Computed values

Q: What does RPBE//r²SCAN+rVV10 give for the reaction Al(CH3COO)3* → Al vacancy + Al(CH3COO)3(g) at a top Al atom (originally bonded to 6 F) on α-AlF3(01-12) at its sixfold site (1.92 nm² cell) (remark: not checked against measurements; a state may be metastable)?
A: The ΔE_des of the etch product is 2.54 eV.

Task: estimate the HSE06 result for a defect pair of a Li dopant on a Zn site and a Hf dopant on an In site in GaInO4Zn in P2/m (Ga and Zn ordered in rows, charge +1, spin 1/2, on the In site with 6 O at a mean 2.19 Å, about C1 symmetry, nucleus: Ga with 5 O at 1.86 to 2.11 Å, 1.97 Å from the atom with the most spin, the lower in isotropic coupling's size of 2 such).
Answer: C_Q(⁶⁹Ga) 22.6 MHz, electric field gradient asymmetry parameter 0.55, net spin within the atom's Voronoi cell -0.010 electrons, s-projected spin magnetization within the atom's PAW sphere -0.004 electrons, p-orbital spin population in the atom's PAW sphere -0.009 electrons and integrated d spin density inside the atomic PAW sphere -0.001 electrons

Task: estimate the PW6B95-D3(BJ)//ωB97X-D3(BJ) result for the bimolecular gas-phase abstraction step CF3 + B(CH3)3 → CHF3 + B(CH2)(CH3)2.
Answer: ΔH of reaction at 298 K -37.0 kJ mol⁻¹

Task: estimate the PBEsol result for the band of the bend of SiH bonded to three Ru (2 modes per cell) at the reacting site before the step SiH2* → SiH* + H* (earlier: SiH4 dissociates at its bond to H, then the fragment gives H to the face) on bare Ru(0001) (1.0 nm² cell) (remark: such values missed their lab check in r2SCAN+rVV10; one H had left the Si atom beforehand, which the equation doesn't show).
Answer: harmonic band position averaged over modes with intensities as weights 483 cm-1

Task: estimate the r²SCAN on HSE06 geometries result for a defect pair of interstitial N and a Mn dopant on a Ga site in wurtzite GaN in P63mc (charge +1, spin 2, about Cs symmetry, nucleus: Mn with 5 N at 1.83 to 2.03 Å, part of the defect and with the most spin) (remark: not checked against measurements; a state with opposed spins is lower; not HSE06's ground state).
Answer: ⁵⁵Mn quadrupole coupling constant C_Q 42.4 MHz

Task: estimate the HSE06-D3(BJ)//r²SCAN+rVV10 result for the reaction OH* + CF3COOH → O2CCF3* + H2O (surface group's replacement) on hydroxylated anatase TiO2(001) with 4.7 terminal OH/nm² (surface cell area 1.28 nm²) (remark: not checked against measurements; a higher saddle may lie on the way; the saddle covers only a later part of the step; the saddle covers only part of the step).
Answer: backward barrier from the adsorbed products -0.04 eV

Q: What does PBEsol ΔSCF on r²SCAN+rVV10 geometries give for a C atom (in C2H5; bonded to 2 H and C, and to Al of the surface) of reacted ZnEt2 (split into C2H5Zn (on O) and C2H5 (on Al)) on bare amorphous Al2O3 (coverage 0.90 per nm²) (remark: not checked against measurements; one small patch, and a learned potential made the glass; other products may be lower)?
A: The C 1s CLS relative to C bonded to 2 H, C and Zn in gas-phase DEZ is -0.56 eV.

Q: What does r²SCAN ΔSCF give for an O atom (neighbours Ga at 1.80 Å (which has 5 O), In at 2.13 Å (5 O), In at 2.25 Å (4 O); 3.41 Å from the defect) at an O vacancy with one H 3.9 Å away (charge -1; as H on metal; the missing O was bonded to 2 Ga and 1 Zn; the metals nearest to the vacant site are Ga at 1.3 Å, Ga at 2.1 Å, In at 2.1 Å, Ga at 3.3 Å and Ga at 3.4 Å) in amorphous phase of In-Ga-Zn-O with 1:2:1 cation stoichiometry (remark: not checked against measurements; a learned potential made the glass; metals trap two of the electrons, and in HSE06 such forms are almost never as stable as charge +1; without the cell's charged background, about 0.2 eV higher per unit of positive charge)?
A: The O 1s binding energy relative to the average for oxygen in the defect-free film is -1.01 eV.

Task: estimate the r²SCAN result for Zn/W co-doped rocksalt AlN with 12.5% Zn and 4.17% W on the cation sites (σ = 0, single SQS configuration, Al40Zn6W2N48) (remark: the same calculation in HSE06 missed its lab check).
Answer: theoretical band gap (counting any defect levels) 1.28 eV

Task: estimate the r²SCAN with HSE06 band edges result for an As dopant on a Ga site in ordered Ga0.25Al0.75P in P-43m (ordered phase of the alloy).
Answer: charge-state transition level (+1/+2) referenced to the VBM 0.80 eV, charge-state transition level (+1/+2) under the CBM 1.51 eV, charge-state transition level (0/+1) referenced to the VBM 1.30 eV and charge-state transition level (0/+1) under the CBM 1.01 eV

Q: What does PBEsol give for the band of the C-C stretch of CH2 bonded to two C (mixed with the bend of CH bonded to two C and Ir; rock of CH2 bonded to two C; the 3rd highest in wavenumber of 4 such; one mode per cell) at the reacting site after the step O-H* + Ir(EtCp)(cod) → O-Ir(cod)* + EtCpH (cod = 1,5-cyclooctadiene) on α-cristobalite SiO2(101) with 4.9 single silanols per nm² (1.6 nm² cell) (remark: another conformer than in r2SCAN+rVV10; the product may have lower forms)?
A: The average length of the stretching bonds is 1.525 Å.

Task: estimate the HSE06 result for a vacancy on the Si site near the interface of SiO2 on the polar faces of 4H-polytype SiC, model 3 (5.8 Å into the 4H-SiC from interface 1, the Si face, (0001), of 4H-SiC against SiO2, at a site bonded to 4 C, Fermi level at the VBM of 4H-SiC, against Si) (remark: one site in one model; the defect moves or rebonds away from this site; not checked against measurements).
Answer: formation energy for a defect charge of +2 3.77 eV and formation energy for a defect charge of 0 7.17 eV

Q: What does PW6B95-D3(BJ)//ωB97X-D3(BJ) give for the silyl-transfer reaction GeH4 + SiHCl3 → GeH3SiCl3 + H2 in the gas phase (remark: not checked against measurements)?
A: The activation enthalpy ΔH‡ at 298 K for the singlet pathway from isolated reactants is 264.0 kJ mol⁻¹.

Task: estimate the r²SCAN+rVV10 result for one Nb atom on free-standing monolayer 1T-HfS2 with one S vacancy in the upper face (where it lands from above, in a periodic sheet of 47 atoms).
Answer: energy of the highest occupied state referenced to the atom-side vacuum level -5.26 eV and absolute LUMO level on the vacuum scale, atom side -4.68 eV

Task: estimate the r²SCAN+rVV10//rev-vdW-DF2 result for the reaction Rh(cod)(Cp)* → Rh(Cp)* + cod* on Rh(211) precovered with 11.2 H per nm² (1.78 nm² cell, cod: 1,5-cyclooctadiene) (remark: the same calculation in rev-vdW-DF2 missed its lab check on clean surfaces' barriers; DFT didn't follow the whole path; the slab's lower magnetic state isn't used).
Answer: apparent activation energy relative to the gas-phase reactant -1.25 eV

Q: What does r²SCAN on r²SCAN+rVV10 geometries give for a surface Mo atom (bonded to 10 Mo, and to O of the adsorbate; 0.1 Å above the adsorbate-free surface's top heavy atom; one of 3 alike) beside intact adsorbed Hf(OiPr)4 on bare Mo(110) (coverage 0.65 per nm²)?
A: The ground-state partial charge on Mo from Bader analysis is 0.26 e, the Q_Bader of Mo (final state, incl. core-hole charge) is -0.18 e and the max–min spread in initial-state Mo 3d5/2 chemical shifts among like atoms is 0.18 eV.

Q: What does LAK on r²SCAN geometries give for MgZnO2 (Pmc21) with Ce on 6.25% of the Zn sites (1.3×10²¹ cm⁻³) (ordered alloy, periodic array of neutral dopants, at the undoped r2SCAN lattice, no spin-orbit coupling) (remark: not checked against measurements)?
A: The atom-projected weight of Ce at the conduction band edge E_C is 4.7 % and the minority-minus-majority spin splitting of the conduction band minimum (CBM) is 0.021 eV.

Task: estimate the LAK on r²SCAN geometries result for a Zn atom (bonded to 3 O; to 4 O without the defect; 2.37 Å from the defect) at an O vacancy (charge +2; the missing O was bonded to 1 Ga and 3 Zn; nearest metals Ga at 2.1 Å, Zn at 2.4 Å, Zn at 2.4 Å, Zn at 2.6 Å and Zn at 3.3 Å) in amorphous Ga-Zn oxide (Ga:Zn = 1:2) (remark: such values missed their lab check; a learned potential made the glass; includes a lasting rearrangement of the glass).
Answer: ⁶⁷Zn C_Q 60.3 MHz

Task: estimate the r²SCAN result for an O atom (bonded to 2 In and 1 Ga; 3.79 Å from the defect) at an O vacancy holding one H (charge -1; as H on metal; the missing O was bonded to 2 In and 2 Ga; nearest metals In at 1.8 Å, Ga at 2.0 Å, In at 2.1 Å, Ga at 2.5 Å and Ga at 3.7 Å) in amorphous In-Ga oxide (In:Ga = 1:2) (remark: such values missed their lab check; a learned potential made the glass; metals trap two of the electrons, and in HSE06 such forms are almost never as stable as charge +1).
Answer: C_Q(¹⁷O) 6.06 MHz and quadrupolar asymmetry parameter η_Q 0.47

Task: estimate the HSE06 on r²SCAN geometries result for an O atom (bonded to 1 Ga and 3 Zn; 3.34 Å from the defect) (the lower in coupling of 2 such) at interstitial H (charge -1; as a hydroxyl; nearest metals Zn at 2.4 Å, Ga at 2.4 Å, Zn at 2.4 Å, Zn at 2.6 Å and Ga at 3.2 Å) in Ga-Zn-O in the amorphous phase (Ga:Zn at. ratio 1:1) (remark: such values missed their lab check; a learned potential made the glass; metals trap two of the electrons; includes a lasting rearrangement of the glass).
Answer: C_Q(¹⁷O) -3.13 MHz

Q: What does LC-ωPBE-D3(BJ)/SMD//B3LYP-D4 give for the aqueous cleavage of the Si-Ge bond of Si(OH)2-Ge on an edge of a ten-atom cage cut from silicon and capped with H, as on a (100) face, with Si elsewhere (a cluster model of SiGe) by HF (3 additional explicit waters, etchant concentration 1 mol/L, associative mechanism, alternative to the lowest-energy path located) (remark: this method missed its lab check; ωB97M-V's barriers for Ge and SiGe are far above those from measured etch rates)?
A: The Δ‡G at 25 °C (greatest increase from the reactants or any preceding local minimum) is 66.1 kJ mol⁻¹.

Q: What does harmonic transition-state theory on optB88-vdW//rev-vdW-DF2 give for the reaction Ir(MeCp)(cod)* + O* → Ir(cyclo[CCH2CH2CHCHCH2CH2CH])(MeCp)* + OH* on Ir(100) (cod: 1,5-cyclooctadiene) (remark: the same calculation in rev-vdW-DF2 missed its lab check on barriers; a lower path, on which other bonds change too, may exist)?
A: The common logarithm of the rate constant of the forward reaction in s⁻¹ per site, at 200 °C and unit coverages is 7.6, the common logarithm of the rate constant of the forward reaction in s⁻¹ per site, at 300 °C and unit coverages is 8.5 and the common logarithm of the rate constant of the forward reaction in s⁻¹ per site, at 400 °C and unit coverages is 9.2.

Q: What does HSE06 on r²SCAN geometries give for an O atom (bonded to 4 In; 2.63 Å from the defect) at an O vacancy holding two H (charge 0; as two H on metals; the missing O was bonded to 3 In and 1 Zn; nearest metals Zn at 1.9 Å, In at 2.1 Å, In at 2.2 Å, In at 2.8 Å and In at 3.0 Å) in In-Zn-O in the amorphous phase (In:Zn at. ratio 1:1) (remark: such values missed their lab check; a learned potential made the glass)?
A: The C_Q(¹⁷O) is 2.73 MHz.

Q: What does ωB97M-V/SMD//B3LYP-D4 give for the aqueous cleavage of the Ge-Ge bond of Ge(GeH3)(OH)2-GeH3 (a cluster model of germanium) by HF (no further explicit waters, etchant at 1 mol/L, direct path with no adduct) (remark: this method missed its lab check)?
A: The relative Gibbs energy of the pre-reactive complex (25 °C, separated reactants as zero) is -3.5 kJ mol⁻¹, the relative free energy of the transition state with respect to the separated reactants, Ge-F forms, Ge-Ge breaks and H transfers, 25 °C is 175.9 kJ mol⁻¹ and the ΔG of the product complex vs. separated reactants (25 °C) is -32.7 kJ mol⁻¹.

Q: What does transition-state theory on r²SCAN+rVV10 with RPBE's prefactor give for a single Ru adatom on one pseudomorphic layer of Cu grown on Co(0001) (remark: not checked against measurements; the added element's arrangement is assumed; only a scale, as the barrier is under 3 kT)?
A: The site-to-site jump frequency per path along the easiest direction at 25 °C is 5.1e+11 s⁻¹, the site-to-site jump frequency per path along the easiest direction at 100 °C is 6.3e+11 s⁻¹ and the site-to-site jump frequency per path along the easiest direction at 250 °C is 8e+11 s⁻¹.

Task: estimate the RPBE molecular dynamics result for one impact of a neutral 8 eV He atom on clean (100) surface of tungsten (at normal incidence, lateral offsets 1.87 Å from W at the top and 0.60 Å from W 1.5 Å down from the top, surface at 0 K) (remark: not checked against measurements; the slab relaxed to another structure in this functional; one trajectory, not a mean).
Answer: kinetic energy of the reflected helium atom 6.93 eV and kinetic energy of reflected helium normalised to its impact energy (E/E_0) 86.6 %

Task: estimate the HSE06 on r²SCAN geometries result for an O atom (bonded to 2 Ga and 1 Zn; 3.72 Å from the defect) at an O vacancy (charge +2; the missing O was bonded to 3 Ga; nearest metals Ga at 1.8 Å, Ga at 2.4 Å, Ga at 2.6 Å, Ga at 2.9 Å and Ga at 3.3 Å) in Ga-Zn-O in the amorphous phase (Ga:Zn at. ratio 5:1) (remark: such values missed their lab check; a learned potential made the glass; includes a lasting rearrangement of the glass).
Answer: C_Q(¹⁷O) 5.43 MHz

Q: What does r²SCAN+rVV10 give for the etch step (*Ge)GeF3 → *GeF + GeF2(g) (GeF2 leaving; once the site has reacted with 2 HF) on germanium (100) surface in the 2×1 reconstruction with one hydrogen atom at each end of every dimer (1.28 nm² supercell) (remark: may include the relief of strain in an etched pit)?
A: The r(Ge–F) (newly formed bond, product) is 1.78 Å.

Q: What does r²SCAN give for an In atom (bonded to 5 O; 3.18 Å from the defect) at an O vacancy holding two H (charge 0; as two H on metals; the missing O was bonded to 2 In and 2 Zn; nearest metals Zn at 1.9 Å, In at 2.4 Å, Zn at 2.6 Å, In at 2.8 Å and Zn at 3.0 Å) in In-Zn-O in the amorphous phase (In:Zn at. ratio 1:2) (remark: not checked against measurements; a learned potential made the glass; with the core hole its sign may differ)?
A: The ΔE_B(In 1s, initial state) with respect to the pristine-film In average is 0.02 eV and the ΔE_B(In 1s, initial state) with respect to the same site in the defect-free cell is -0.07 eV.

Q: What does r²SCAN give for an excess Ti atom dissolved in methylated organosilicate (SiCOH), one –CH3 per Si (charge state q = 0, lowest-energy site per supercell, averaged over supercells) (remark: this method missed its lab check; the glass is a bond-switching model)?
A: The NN distance around Ti is 1.79 Å.

Q: What does HSE06 give for a Br dopant on a Sb site in ordered AlSb0.5As0.5 in P-4m2 (ordered phase of the alloy) (remark: spin-orbit coupling matters here, and is left out)?
A: The charge-state transition level (0/+2) referenced to the VBM is 0.82 eV and the charge-state transition level (0/+2) under the CBM is 0.52 eV.

Task: estimate the PBEsol result for the band of the wag of GeH2 bonded to two Ge (one mode per cell) at the reacting site after the step Ge2H6(g) → Ge2H5* + H* (at neighbouring atoms of two dimers in one row (bare Si and bare Ge)) on clean, 2×1-reconstructed (001) face of silicon (2.4 nm² supercell) (remark: not checked against measurements; the product may have lower forms).
Answer: infrared intensity per cell for polarization perpendicular to the surface 40 km/mol